{"compound": "AlTa4C3 MAX phase", "system": "Pb(Al) center, Pb doping level: 25%", "method": "WC", "DOS within ~0.4 eV of EF [states/eV per atom]": 0.324}
{"compound": "Ir4Ti4SiGe3", "space_group": "Pm, #6", "method": "SevenNet-l3i5 (machine-learned potential)", "mixing enthalpy with respect to Pnma TiIrSi and Pnma TiIrGe [meV/atom]": -1.893}
{"compound": "Bi2SrBaLi2(11-20)", "space_group": "P-3m1, #164", "system": "7.4 Å thin film", "method": "r²SCAN+SOC", "remark": "doubtful: it includes the strain energy of another functional's geometry", "specific surface energy [J/m2]": 0.63}
{"compound": "TiAl3-type InPd3", "system": "Au(In) center, 1 out of 8", "method": "r2SCAN meta-GGA", "cell length a [Å]": 4.081, "unit-cell parameter c [Å]": 7.648, "average bond length at the dopant site (12 nearest neighbors) [Å]": 2.824, "lattice volume change on a per-atom basis [%]": -0.373}
{"compound": "Zn3Sc4Si", "space_group": "R-3m, #166", "method": "DFT (PBEsol)", "formation energy [eV/atom]": -0.49}
{"compound": "CaZnSb2", "space_group": "C2/m", "system": "Ag substituting for Zn, 1 in 8", "method": "r²SCAN+D3(BJ)-ATM", "computed ε(lowest unoccupied) − ε(highest occupied) [eV]": 0.000}
{"compound": "In5S7", "space_group": "C2/m", "system": "(110) surface, 3.6 Å film", "method": "MS-B86bl", "remark": "doubtful: it includes the strain energy of another functional's geometry", "specific surface energy [J/m2]": 0.19}
{"compound": "InPdPtY(110)", "space_group": "F-43m, #216", "system": "4.7 Å thin film", "method": "HSE06 hybrid DFT", "remark": "doubtful: it includes the strain energy of another functional's geometry", "specific surface energy [J/m2]": 0.98}
{"compound": "SnGePbSi5", "space_group": "Cm", "system": "neutral Sn-on-Si antisite (site 3 of 3), 32-atom cell", "method": "rev-vdW-DF2", "DOS within ~0.4 eV of EF [states/eV per atom]": 0.076}
{"compound": "Au10IrAg", "space_group": "P-1, #2", "method": "HSE06 hybrid DFT", "formation energy [eV/atom]": 0.11}
{"compound": "Zn2Ag2Sr3P4", "space_group": "P-3m1, #164", "system": "As(P) center (3-fold site), 1 out of 12", "method": "r2SCAN meta-GGA", "cell length a [Å]": 4.306, "unit-cell parameter c [Å]": 15.38, "average bond length at the dopant site (3 nearest neighbors) [Å]": 2.552, "lattice volume change on a per-atom basis [%]": 0.777}
{"compound": "NbSi7C8", "space_group": "P-4m2, #115", "method": "DFT (PBEsol)", "DOS within ~0.4 eV of EF [states/eV per atom]": 0.259}
{"compound": "Ba2N (dibarium nitride)", "space_group": "R-3m, #166", "system": "(10-11) facet, 10.1 Å thin film", "method": "r2SCAN meta-GGA", "specific surface energy [J/m2]": 0.29}
{"compound": "VAu3", "space_group": "P4/nmm", "system": "(100) surface, 4.7 Å film", "method": "DFT-LDA", "workfunction [eV]": 4.78}
{"compound": "ScGeBiTe4", "space_group": "R3m, #160", "system": "ultrathin sheet, 1 monolayer", "method": "EV93", "remark": "doubtful", "E_vac − E_VBM [eV]": 5.37}
{"compound": "Sn2Hg3Rb2S8", "space_group": "P-1, #2", "method": "optB88-vdW", "me* [mₑ]": 0.28}